Calculated properties

When an In atom (bonded to 6 O; 3.86 Å from the defect) at interstitial H (charge -1; as H on metal; nearest metals Zn at 1.6 Å, In at 2.1 Å, Ga at 2.3 Å, Ga at 2.9 Å and Ga at 3.0 Å) in amorphous phase of InGaZnO4 (270 K/ps quench) is calculated with r2SCAN (remark: not checked against measurements; a learned potential made the glass; usually not the lowest form at this charge; without the cell's charged background, about 0.2 eV higher per unit of positive charge; with the core hole its sign may differ), the initial-state contribution to the In 1s binding energy shift from the average over In atoms in the defect-free film is 0.24 eV and the ΔE_B(In 1s, initial state) with respect to the same site in the defect-free cell is -0.19 eV.